| compound | space group | system | functional | remark | Q at fixed vacancy concentration [eV] |
|---|---|---|---|---|---|
| Ta₂AlC | No. 194 | vacancy-mediated Hf diffusion, starting from an Hf_Al–V_Al pair, whose minimum-energy arrangement puts Hf on the Ta sublattice | RPBE on r2SCAN geometries | the same calculation in r2SCAN missed its lab check | 1.12 |
| TiSi | Pnma | Ca migration by the vacancy mechanism, on Si's site, paired with a vacancy of Si, axes b < c < a | PBEsol on r2SCAN geometries | the same calculation in r2SCAN missed its lab check | 1.14 |
| V₂AlC | No. 194 | vacancy-mediated Re diffusion, occupying the Al lattice site, associated with a missing Al atom | DFT (r2SCAN) | this method missed its lab check | 1.52 |
| HfC | No. 225 | vacancy-mediated Re diffusion, occupying the Hf lattice site, associated with a missing Hf atom | RPBE on r2SCAN geometries | the same calculation in r2SCAN missed its lab check; a lower path may be missing | 4.05 |
| TiB₂ | No. 191 | vacancy-mediated Ir diffusion, occupying the Ti lattice site, associated with a missing Ti atom | PBEsol on r2SCAN geometries | the same calculation in r2SCAN missed its lab check; may not be converged with the cell's size | 4.85 |
| ScAl | No. 221 | vacancy-mediated Ta diffusion, occupying the Sc lattice site, associated with a missing Sc atom | RPBE on r2SCAN geometries | the same calculation in r2SCAN missed its lab check | 1.44 |
| RuSi | Pm-3m | Ir migration by the vacancy mechanism, on Si's site, paired with a vacancy of Si | PBEsol on r2SCAN geometries | the same calculation in r2SCAN missed its lab check; an upper bound | 1.72 |
| WSi₂ | No. 139 | vacancy-mediated K diffusion, occupying the Si lattice site, associated with a missing Si atom | PBEsol on r2SCAN geometries | the same calculation in r2SCAN missed its lab check; may not be converged with the cell's size | 0.31 |
| IrAl | No. 221 | vacancy-mediated Mg diffusion, occupying the Ir lattice site, associated with a missing Ir atom | PBEsol on r2SCAN geometries | the same calculation in r2SCAN missed its lab check; an upper bound | 4.78 |
| NbSi2 | P6222 | Pt migration by the vacancy mechanism, on Si's site, paired with a vacancy of Si | DFT (r2SCAN) | this method missed its lab check | 0.56 |
| ZrB₂ | No. 191 | vacancy-mediated Be diffusion, occupying the Zr lattice site, associated with a missing Zr atom | optB86b-vdW on r2SCAN geometries | the same calculation in r2SCAN missed its lab check; may not be converged with the cell's size; an upper bound | 4.26 |
| VN | No. 187 | vacancy-mediated Bi diffusion, occupying the V lattice site, associated with a missing V atom | optB86b-vdW on r2SCAN geometries | the same calculation in r2SCAN missed its lab check; a structure wasn't relaxed in its final electronic state | 1.95 |